Computed values

DFT (PBEsol) run on Hf3C2Sn (P6_3/mmc) finished: density of electronic states g(E) within roughly 0.4 eV on either side of the Fermi level = 0.243 states/eV per atom
DFT (PBEsol) run on Fe3Ru5Co2Ni4 (Amm2) (remark: doubtful) finished: density of electronic states g(E) within roughly 0.4 eV on either side of the Fermi level = 1.299 states/eV per atom, spin polarization near the Fermi level = -4.60 %, largest single-site spin moment (m_max) = 2.226 Bohr magnetons
hybrid DFT (HSE06) run on Ta3NbTi2C6 (P3m1), neutral C vacancy (site 2 of 6), 48-atom cell finished: density of electronic states g(E) within roughly 0.4 eV on either side of the Fermi level = 0.256 states/eV per atom
DFT (r2SCAN) run on Co2ZrSi2 (I4/mmm), Al_Co, 1 out of 10 finished: density of electronic states g(E) within roughly 0.4 eV on either side of the Fermi level = 0.505 states/eV per atom
hybrid DFT (HSE06) run on L12 TiPt3, Sc_Pt, doped with 16.7% scandium finished: density of electronic states g(E) within roughly 0.4 eV on either side of the Fermi level = 0.643 states/eV per atom
r²SCAN+SOC run on Ta4NiAl (P4/mcc), Ge substituting for Al, 1 in 4 finished: density of electronic states g(E) within roughly 0.4 eV on either side of the Fermi level = 0.665 states/eV per atom
DFT (r2SCAN) run on Ti4ZnInO2 (P-6m2), neutral V_Ti (site 2 of 2), supercell of 32 atoms finished: density of electronic states g(E) within roughly 0.4 eV on either side of the Fermi level = 0.595 states/eV per atom
DFT (r2SCAN) run on L12 FePt3 (Pm-3m), Sc substituting for Pt, 16.7% Sc (remark: not the ground state) finished: density of electronic states g(E) within roughly 0.4 eV on either side of the Fermi level = 0.586 states/eV per atom, spin polarization near the Fermi level = -34.97 %, net μ_spin per cell = 7.521 Bohr magnetons, largest single-site spin moment (m_max) = 3.302 Bohr magnetons
hybrid DFT (HSE06) run on Ba2AuGa3Ge4 (P-4m2), neutral V_Ga (5-fold site), supercell of 40 atoms finished: density of electronic states g(E) within roughly 0.4 eV on either side of the Fermi level = 0.291 states/eV per atom
hybrid DFT (HSE06) run on Re3P4 (P-1), W_Re (11-fold site), 1 out of 15 finished: density of electronic states g(E) within roughly 0.4 eV on either side of the Fermi level = 0.281 states/eV per atom
DFT (PBEsol) run on ScInAl (P-6m2), neutral In-on-Sc antisite, 36-atom cell finished: density of electronic states g(E) within roughly 0.4 eV on either side of the Fermi level = 0.453 states/eV per atom
BLYP run on CaPtGeSi2 (I4mm), Pb_Ge, 1 out of 9 finished: density of electronic states g(E) within roughly 0.4 eV on either side of the Fermi level = 0.297 states/eV per atom
AM05 run on Sc3AgAl3Ge2 (P31m), neutral Al_Sc, supercell of 27 atoms finished: density of electronic states g(E) within roughly 0.4 eV on either side of the Fermi level = 0.497 states/eV per atom
vdW-DF-C09 run on Sn2HgS3 (I4/mmm), neutral S_Sn, supercell of 30 atoms finished: density of electronic states g(E) within roughly 0.4 eV on either side of the Fermi level = 0.327 states/eV per atom
DFT (PBEsol) run on Co4Pt3Pd (P4/mmm), Ir_Pt (site 1 of 2), doped with 16.7% iridium finished: density of electronic states g(E) within roughly 0.4 eV on either side of the Fermi level = 1.261 states/eV per atom, spin polarization near the Fermi level = -44.63 %, net μ_spin per cell = 17.61 Bohr magnetons, largest single-site spin moment (m_max) = 1.886 Bohr magnetons
SOGGA run on SrCa2Ga2 (I4/mmm) finished: density of electronic states g(E) within roughly 0.4 eV on either side of the Fermi level = 0.855 states/eV per atom
hybrid DFT (HSE06) run on ZrNi4P2 (P42/mnm), W substituting for Zr, 1 in 4 finished: density of electronic states g(E) within roughly 0.4 eV on either side of the Fermi level = 0.452 states/eV per atom
r²SCAN+SOC run on LaScZn4 (F-43m), neutral Zn_Sc, supercell of 24 atoms finished: density of electronic states g(E) within roughly 0.4 eV on either side of the Fermi level = 0.588 states/eV per atom
DFT (PBEsol) run on TaW3N4 (Pmm2), Mo_W (site 2 of 3), 1 out of 12 finished: density of electronic states g(E) within roughly 0.4 eV on either side of the Fermi level = 0.438 states/eV per atom
rMS-RPBEl run on VWC2 (P4/mmm) finished: density of electronic states g(E) within roughly 0.4 eV on either side of the Fermi level = 0.548 states/eV per atom
r²SCAN+rVV10 run on HfCuAl5 (P4/mmm) finished: density of electronic states g(E) within roughly 0.4 eV on either side of the Fermi level = 0.407 states/eV per atom
DFT (r2SCAN) run on Ca2ZrPd9 (P4/mmm), neutral V_Ca, supercell of 24 atoms finished: density of electronic states g(E) within roughly 0.4 eV on either side of the Fermi level = 0.712 states/eV per atom
hybrid DFT (HSE06) run on NbRh (P4/mmm), Pd_Rh, doped with 12.5% palladium finished: density of electronic states g(E) within roughly 0.4 eV on either side of the Fermi level = 0.670 states/eV per atom
DFT (LDA) run on Pd12CuIn3 (P4/mmm) finished: density of electronic states g(E) within roughly 0.4 eV on either side of the Fermi level = 0.812 states/eV per atom
hybrid DFT (HSE06) run on ZrTa2Al4 (I4/mmm) finished: density of electronic states g(E) within roughly 0.4 eV on either side of the Fermi level = 0.297 states/eV per atom
MVS run on MgMo2Ni2Rh (I4mm) finished: density of electronic states g(E) within roughly 0.4 eV on either side of the Fermi level = 0.715 states/eV per atom
r²SCAN-L run on MoSnS4 (Pmmn) finished: density of electronic states g(E) within roughly 0.4 eV on either side of the Fermi level = 0.417 states/eV per atom
HISS run on MgSc3S (Pm-3m), Se_S, doped with 12.5% selenium finished: density of electronic states g(E) within roughly 0.4 eV on either side of the Fermi level = 0.554 states/eV per atom
hybrid DFT (HSE06) run on Zr3FeAl3Si2 (P31m) finished: density of electronic states g(E) within roughly 0.4 eV on either side of the Fermi level = 0.464 states/eV per atom
r²SCAN+SOC run on Ti4AgC3 (P63/mmc), Au substituting for Ag, 25% Au finished: density of electronic states g(E) within roughly 0.4 eV on either side of the Fermi level = 0.420 states/eV per atom
rVV10 run on TaSnS3Se (P3m1), Cl_S (site 2 of 3), 1 out of 12 finished: density of electronic states g(E) within roughly 0.4 eV on either side of the Fermi level = 0.476 states/eV per atom
optB86b-vdW run on PtTaNbS4Se2 (Cm) finished: density of electronic states g(E) within roughly 0.4 eV on either side of the Fermi level = 0.165 states/eV per atom